YAlO3 (space group P3m1), -1% biaxial strain in the (0001) plane | DFT (PBEsol) | strain energy E_s 2.222 meV atom⁻¹ | mean in-plane normal stress in the tension-positive convention -2.993 GPa
2H-aluminium nitride, -1.6% (112̄0) biaxial strain | PET-OMAD-S (machine-learned potential) | strain energy E_s 6.646 meV atom⁻¹ | mean in-plane normal stress in the tension-positive convention -6.209 GPa
tetragonal yttrium oxide fluoride (space group P4/nmm, no. 129), [110], [001] shear strain component = +4.5% | DFT-LDA | strain energy E_s 3.515 meV atom⁻¹ | τ 1.962 GPa
2H delafossite copper aluminum dioxide, +2% (112̄0) biaxial strain | rigid-ion Morse (force field) | strain energy E_s 12.28 meV atom⁻¹ | mean in-plane normal stress in the tension-positive convention 9.510 GPa
3R-MoS2 (space group R3m), +3% uniaxial strain along [11-20] | BEEF-vdW | strain energy E_s 8.882 meV atom⁻¹ | tension-positive uniaxial stress 4.847 GPa
zinc-blende ZnSe (space group F-43m), -3% uniaxial strain along [111] | GAM | strain energy E_s 6.265 meV atom⁻¹ | tension-positive uniaxial stress -2.585 GPa
cassiterite (tin(IV) oxide), +1.2% (110) biaxial strain | DFT (PBEsol) | strain energy E_s 5.383 meV atom⁻¹ | mean in-plane normal stress in the tension-positive convention 5.748 GPa
rock-salt MgSe (space group Fm-3m), -3% uniaxial strain along [111] | DFT (PBEsol) | strain energy E_s 6.547 meV atom⁻¹ | tension-positive uniaxial stress -3.159 GPa
ordered Ga₀.₂₅Al₀.₇₅Sb₀.₂₅As₀.₇₅ (space group R3m, no. 160), uniaxial strain ∥ [11̄00]: -3.6% | DFT (PBEsol) | strain energy E_s 9.879 meV atom⁻¹ | tension-positive uniaxial stress -3.564 GPa
ordered In₀.₇₅Ga₀.₂₅P₀.₅Sb₀.₅ (space group C2, no. 5), +2% (100) biaxial strain | MACE-MPA-0 (machine-learned potential) | strain energy E_s 4.363 meV atom⁻¹ | mean in-plane normal stress in the tension-positive convention 1.183 GPa
ordered HgSe₀.₅Te₀.₅ (space group R3m, no. 160), +3% (112̄0) biaxial strain | HISS | strain energy E_s 14.88 meV atom⁻¹ | mean in-plane normal stress in the tension-positive convention 2.494 GPa
AuAgBaF₆ (space group C2, no. 5), [001], [010] shear strain component = +4.5% | vdW-DF3-opt1 | strain energy E_s 0.204 meV atom⁻¹ | τ 0.094 GPa
3R-tungsten(IV) sulfide (space group R3m, no. 160), uniaxial strain ∥ [11̄00]: +2.4% | PET-OMAD-S+D3(BJ) (machine-learned potential) | strain energy E_s 6.671 meV atom⁻¹ | tension-positive uniaxial stress 5.535 GPa
BaSr5SSe3Te2 (space group Cm), -2.4% uniaxial strain along [100], other dimensions held | SevenNet-0 (machine-learned potential) | strain energy E_s 4.559 meV atom⁻¹ | tension-positive uniaxial stress -1.886 GPa
CdAlGaSe3Te (space group P1), +1.5% biaxial strain in the (100) plane | r2SCAN meta-GGA | strain energy E_s 2.663 meV atom⁻¹ | mean in-plane normal stress in the tension-positive convention 1.006 GPa
In₄NSbPAs (space group Cm, no. 8), uniaxial strain ∥ [010]: +1.5% | PET-OMat-S+D3(BJ) (machine-learned potential) | strain energy E_s 0.715 meV atom⁻¹ | tension-positive uniaxial stress 0.669 GPa
Ba2BeN2 (space group I4/mmm), +0.75% uniaxial strain along [100] | revTPSS | strain energy E_s 0.282 meV atom⁻¹ | tension-positive uniaxial stress 0.625 GPa
zinc-blende CdSe (space group F-43m), +3% uniaxial strain along [110] | SevenNet-l3i5 (machine-learned potential) | strain energy E_s 3.200 meV atom⁻¹ | tension-positive uniaxial stress 1.154 GPa
gallium(I) chloride (GaCl) (space group C2/m, no. 12), [100], [010] shear strain component = +1.2% | r2SCAN+D3(BJ) | strain energy E_s 0.183 meV atom⁻¹ | τ 0.178 GPa
ordered Hf₀.₅Zr₀.₅SiO₄ (space group I4̄, no. 82), +2.4% biaxial strain parallel to (001), zero out-of-plane strain | DFT (PBEsol) | strain energy E_s 21.12 meV atom⁻¹ | mean in-plane normal stress in the tension-positive convention 13.76 GPa
ordered SbSeBr₀.₂₅Cl₀.₇₅ (space group P3m1, no. 156), uniaxial strain ∥ [11̄00]: -1.2% | rVV10 | strain energy E_s 0.611 meV atom⁻¹ | tension-positive uniaxial stress -0.567 GPa
wurtzite aluminium antimonide, -2.25% biaxial strain parallel to (0001), zero out-of-plane strain | PET-MAD-S 1.6 (machine-learned potential) | strain energy E_s 12.52 meV atom⁻¹ | mean in-plane normal stress in the tension-positive convention -3.144 GPa
ordered In₀.₂₅Ga₀.₇₅P₀.₅As₀.₅ (space group R3m, no. 160), [0001], [11̄00] shear strain component = +3.38% | GFN1-xTB (tight binding) | strain energy E_s 2.321 meV atom⁻¹ | τ 0.940 GPa
AlAuS₂ (space group C2/c, no. 15), +1.5% (001) biaxial strain | PET-OMat-S (machine-learned potential) | strain energy E_s 3.230 meV atom⁻¹ | mean in-plane normal stress in the tension-positive convention 1.794 GPa
bismuth tungsten oxide (Bi₂WO₆) (space group Aea2, no. 41), uniaxial strain ∥ [010]: -2.25% | r2SCAN meta-GGA | strain energy E_s 1.896 meV atom⁻¹ | tension-positive uniaxial stress -1.916 GPa
AlGa₂P₂As (space group Imm2, no. 44), +3% biaxial strain parallel to (010), zero out-of-plane strain | PET-OMAD-S (machine-learned potential) | strain energy E_s 20.18 meV atom⁻¹ | mean in-plane normal stress in the tension-positive convention 4.814 GPa
MgScTiCSn (space group Pmmm, no. 47), uniaxial strain ∥ [010]: +0.75% | MACE-MPA-0 (machine-learned potential) | strain energy E_s 0.381 meV atom⁻¹ | tension-positive uniaxial stress 0.942 GPa
LaInO3 (space group P63/mmc), -3% uniaxial strain along [11-20] | r2SCAN+SOC | strain energy E_s 6.175 meV atom⁻¹ | tension-positive uniaxial stress -4.190 GPa
Mg₆SSe₂Te₃ (space group Pm, no. 6), +1.2% (100) biaxial strain | DFT (PBEsol) | strain energy E_s 1.516 meV atom⁻¹ | mean in-plane normal stress in the tension-positive convention 0.703 GPa
Ag₃Ti (space group P6₃/mmc, no. 194), +1% (0001) biaxial strain | HSE03 (remark: doubtful) | strain energy E_s 1.873 meV atom⁻¹ | mean in-plane normal stress in the tension-positive convention 1.707 GPa
SnScSbTe₄ (space group R3m, no. 160), uniaxial strain ∥ [0001]: +1% | r2SCAN+rVV10 | strain energy E_s 0.414 meV atom⁻¹ | tension-positive uniaxial stress 0.414 GPa
LiBa4CuC2O10 (space group I-42m), -0.75% uniaxial strain along [100] | PET-OMAD-S+D3(BJ) (machine-learned potential) | strain energy E_s 0.307 meV atom⁻¹ | tension-positive uniaxial stress -0.995 GPa